Relaxed structures from a DFT study of interstitial Ar in Zn2SnO4 (P4122)

They can include metastable forms and reference structures, such as a clean host or a free molecule. Learned potentials proposed many of the starting structures, and made any amorphous part.

A periodic cell (ArO64Sn16Zn32, charge +1, net moment 1 μB), relaxed in DD-RSH-CAM with forces of up to 0.15 eV/Å left:
113
Lattice="6.133 6.133 -8.6148 6.133 -6.133 -8.6148 -6.133 6.133 -8.6148" pbc="T T T"
Zn 4.757 6.147 -23.723
O 4.622 3.218 -21.669
Sn 3.154 4.695 -21.583
Zn 6.178 4.748 -21.572
O 4.619 6.069 -21.612
O 7.751 3.211 -21.451
Sn 1.667 2.979 -19.479
O 3.057 4.521 -19.529
O 6.216 4.56 -19.457
Zn 1.61 6.235 -19.472
Sn 7.544 3.053 -19.415
O 3.036 1.508 -19.309
O 6.216 1.565 -19.338
O 9.043 1.61 -19.264
O 2.964 7.749 -19.282
Zn 4.633 4.58 -18.284
O 1.716 2.928 -17.404
O 1.602 0.091 -17.295
O 7.675 0.096 -17.278
Zn 0.036 1.384 -17.254
O 7.689 2.991 -17.337
O 1.642 6.245 -17.274
O 1.609 9.069 -17.333
O 4.568 0.083 -17.176
O 10.695 0.141 -17.212
Sn 3.1 1.438 -17.233
Zn 6.117 1.423 -17.221
Sn 9.144 1.432 -17.202
O 4.577 6.222 -17.164
Zn 0.007 7.522 -17.233
Sn 3.096 7.602 -17.217
O 4.573 2.925 -17.094
Zn 1.607 4.597 -16.096
Zn 7.536 4.567 -16.026
O -0.082 1.612 -15.188
O 3.196 1.589 -15.181
O 3.215 7.725 -15.169
Zn 4.691 0.011 -15.104
O 9.321 1.542 -15.137
O 6.032 1.587 -15.106
O -0.069 7.725 -15.147
Sn -1.407 9.231 -15.096
O -0.055 10.717 -15.056
O 3.225 -1.586 -14.973
O 9.383 -1.556 -15.011
Sn -1.489 3.05 -15.038
Sn 4.659 3.055 -15.03
O -0.109 4.543 -15.023
Zn -1.399 6.174 -15.028
Zn 4.704 6.155 -15.037
O 3.202 4.544 -14.936
O 5.977 4.568 -14.948
Zn 1.541 1.555 -14.015
Zn 7.685 1.592 -14.008
Zn 1.561 7.689 -14.003
Zn 6.2 -1.278 -13.192
O 4.563 -2.912 -13.038
O 4.565 -0.068 -12.986
O 7.81 -0.066 -12.952
O -1.611 3.204 -13.012
O 4.517 3.202 -12.986
O -1.583 6.037 -12.995
O 7.869 -2.961 -12.89
Sn 3.1 -1.446 -12.914
O 1.611 -0.078 -12.893
Zn 0.005 4.733 -12.941
Sn 3.061 4.696 -12.887
Zn 6.106 4.755 -12.875
O 1.571 6.051 -12.879
O 4.538 6.068 -12.924
O 1.584 3.204 -12.826
O 7.708 3.216 -12.797
Zn -1.526 1.551 -11.855
Zn -1.489 7.678 -11.906
Zn 4.584 1.542 -11.809
O 6.63 -1.529 -11.325
O 2.838 -1.568 -10.867
O -3.205 4.542 -10.865
Zn 1.366 0.019 -10.814
Sn 1.435 3.078 -10.787
Sn 7.578 3.082 -10.75
O 0.077 4.557 -10.836
O 2.908 4.556 -10.848
O 6.218 4.564 -10.799
Zn 1.387 6.134 -10.775
O 6.284 -4.478 -10.717
O 6.259 1.548 -10.704
O 0.092 1.577 -10.703
O 2.914 1.618 -10.632
Zn -1.542 4.586 -9.696
Zn 4.577 4.62 -9.689
Ar 5.867 -1.567 -9.316
Zn 3.479 -1.411 -9.055
O 1.659 0.018 -8.651
O 1.53 2.958 -8.719
Zn -0.003 1.375 -8.615
Sn 3.011 1.58 -8.568
O -1.586 2.936 -8.513
O 4.545 2.983 -8.521
O 4.264 -3.16 -8.405
O 4.409 0.21 -8.42
Zn -4.553 4.589 -7.547
Zn 1.578 4.604 -7.546
O -0.083 1.572 -6.522
O 3.187 1.69 -6.535
Sn -1.449 3.056 -6.467
O -0.094 4.558 -6.494
O 3.143 -1.599 -6.342
Zn 1.557 1.533 -5.402
Sn 3.052 -1.441 -4.292
O 1.568 -0.081 -4.239
Zn -1.544 1.598 -3.199
Zn 1.404 -0.018 -2.14
